DFT results

compound	space group	system	functional	remark	volume per atom [Å³/atom]
Sn₄Pd₂CaSrSi₂	C2, No. 5	-	PET-OMAD-S (machine-learned potential)	doubtful: it relaxed to a cell whose proportions differ from the given one's by over 8%	22.9
Al₂Ni₈P	Immm, No. 71	-	r²SCAN	-	11.2
Ti3V2N4	C2/m	at 8 GPa	PBEsol	-	9.5
MnCoNi6	Pmm2	-	MACE-MPA-0 (machine-learned potential)	-	11.2